A surface O atom (bonded to Si, and to Hf of the adsorbate; 0.4 Å below the adsorbate-free surface's top heavy atom) beside the adsorbed product of the step O-Hf(NEtMe)3* + O3 → O-Hf(NEtMe)2(NMeCHMe-OOOH)* (earlier: Hf(NEtMe)4 binds at O-H and loses NEtMe as HNEtMe) on OH-terminated α-cristobalite SiO$_{2}$(101) bearing 4.9 single Si–OH groups per square nanometer (adsorption density 0.61 nm⁻²) was studied in r²SCAN+rVV10 (remark: the product may have lower forms), where its O–Si bond length equals 1.60 Å and its d(O–Hf_ads) equals 2.01 Å.

Within r²SCAN, an O vacancy holding one H in amorphous In-Zn oxide (In:Zn = 1:5) (charge +1, with H bonded to Zn at 1.63 Å, Zn at 1.72 Å, and 2.42 Å from the nearest O) (remark: a learned potential made the glass; this method's wavenumbers just missed their lab check) is found to have a highest harmonic wavenumber of H of 1634 1/cm and a Bader atomic charge of H of -0.43 e.

An H atom (neighbours Zn at 1.55 Å (which has 4 O), Ga at 2.06 Å (4 O); nearest O at 2.43 and 2.44 Å) at interstitial H (charge -1; as H on metal; nearest metals Zn at 1.5 Å, Ga at 2.1 Å, In at 3.3 Å, Zn at 3.4 Å and Ga at 3.5 Å) in amorphous indium gallium zinc oxide with an atomic ratio of In:Ga:Zn = 1:2:1 was studied in r²SCAN (remark: such values missed their lab check, which had only other elements; a learned potential made the glass; usually not the lowest form at this charge; includes a lasting rearrangement of the glass), where its ²H NMR quadrupolar coupling parameter C_Q equals 0.075 MHz and its quadrupolar asymmetry parameter η$_{Q}$ equals 0.23.

wurtzite AlN alloyed with Sc at 16.7% of the cation sites ((0001) film, in-plane biaxial strain +3%, a single quasi-random Al$_{40}$Sc$_{8}$N$_{48}$ configuration, best (lowest) unconstrained path found for reversing P in 48 f.u.) was studied in r²SCAN+rVV10 (remark: not checked against measurements), where its switching barrier E$_{b}$ equals 60.0 meV per formula unit.

Within r²SCAN on r²SCAN+rVV10 geometries, a free-standing (010) film of 6 cation layers cut from polar orthorhombic (Pca21) HfO2 (polar axis c, at -3% biaxial strain, bare) (remark: not checked against measurements) is found to have a surface energy σ (mean of both faces, relative to the equally strained crystal) of 2.06 J m⁻², a formation energy from unstrained monoclinic (P21/c) bulk of 691.7 meV per cation, an E$_{rel}$ of the parent bulk at equal strain (ref. unstrained bulk m-phase, P21/c) of 160.5 meV per cation and an absolute value of the vacuum-level discontinuity across the film of 0.00 eV.

gaseous CHFI⁺ (cation of: fluoroiodomethyl radical) was studied in ωB97M-V//ωB97X-D3(BJ), where its spin multiplicity of the ground state equals 1.

Within CCSD(T)//ωB97X-D3(BJ), the gas-phase ion-pair formation e⁻ + CrO2Me2 → Cr(O)Me2⁺ + O⁻ + e⁻ (remark: not checked against measurements; some of this molecule's thresholds have a large triples correction; spin-contaminated) is found to have a reaction threshold energy from thermochemistry at 0 K of 12.53 eV.

Within LDA, a parallel bilayer of GaSe-type AlTe on InSe sliding from AbbA BccB to AbbA CaaC stacking (stacking written from the bottom layer up, anion sites capitalized, lattice mismatch fully accommodated by strain) (remark: not checked against measurements) is found to have a peak interlayer shear stress (out of AbbA BccB stacking) of 330 MPa.

Within r²SCAN on r²SCAN+rVV10 geometries, the reaction Si-N + H2 → Si-H + H-N of one molecule with one Si-N bond in SiOCN glass (H atomic fraction 11%, model stoichiometry Si$_{40}$O$_{40}$N$_{18}$C$_{10}$H$_{14}$) (one reaction site picked for a low-lying product, bond length 1.75 Å, first shell of the attacked Si: 2 O and 2 N, of the leaving N: 3 Si at 125° and 126° to the bond) (remark: not checked against measurements; the glass is a bond-switching model) is found to have an E(pre-reaction complex) − E(empty glass) − E(free molecule) of -0.05 eV.

Within ωB97X-D3(BJ), gaseous FeCpCl(CO) (name: carbonylchloro(cyclopentadienyl)iron) (remark: a ground state's spin is unsure) is found to have a Hirshfeld spin population on the Cl atom of 0.06 and an integrated spin density on the CO ligand (Hirshfeld partitioning) of -0.02.

Within HSE06-D3(BJ)//r²SCAN+rVV10, the reaction O-H* + InCl3 → O-InCl2* + HCl (first ligand exchange) on OH-terminated β-Ga$_{2}$O$_{3}$(010) with 5.8 terminal OH/nm² plus 5.8 bridging OH/nm² (A = 1.37 nm² per surface cell) (remark: r2SCAN+rVV10 missed its lab check on barriers; no saddle was found) is found to have an E$_{a}$ from the adsorbed state of 2.28 eV.

The reaction Si-F + HCl → Si-Cl + HF of one molecule with one Si-F bond in fluorosilicate glass (SiOF) with 7 atomic percent fluorine (model composition Si$_{36}$F$_{8}$O$_{68}$) (averaged over 3 representative bonds) was studied in PBE0-D3(BJ) on r²SCAN+rVV10 geometries (remark: barely checked against measurements; the glass is a bond-switching model; probably about 0.2 eV too low, to judge by coupled cluster on molecules), where its transition state energy E$_{TS}$ (referenced to the free gas and pristine glass) equals 1.65 eV and its reaction barrier measured from the molecule's most stable state beside the bond equals 1.99 eV.